Simulation summary

formula  space group  system  theory  result
CuPdO2  No. 47  temperature: 300  Boltzmann equation in PET-MAD, on a structure that the potential relaxed and DFT didn't  direction-averaged lattice thermal conductivity at room temperature from the phonon BTE with a machine-learning interatomic potential 41.26 W/(m·K); largest principal value of the lattice thermal conductivity tensor at room temperature (machine learning interatomic potential, phonon BTE) 57.89 W/(m·K); min. principal κL (300 K, BTE, MLIP) 31.26 W/(m·K); κL,max/κL,min at room temperature (MLIP, BTE) 1.85; average isotopically pure lattice thermal conductivity at room temperature (BTE, machine-learning potential) 43.80 W/(m·K); mean frequency-normalised phonon linewidth at room temperature from MLIP-based Boltzmann transport 0.85 %
Mg2BN2Cl  P-6m2  -  DFT-HSE06  formation energy from the elements -1.2 eV per atom
ZnGaGeN3  Cm  -  DFT-r2SCAN  cell volume per atom 11 Å³/atom
FeReN2  No. 194  -  a learned potential, on a structure that the potential relaxed and DFT didn't  MLIP-relaxed volume (no DFT relaxation) 9.52 Å³/atom; formation energy from a machine-learning potential on its own relaxed structure without DFT relaxation 0.124 eV per atom; MLIP energy above competing phases (MLIP-relaxed structure, no DFT relaxation) 155 meV/atom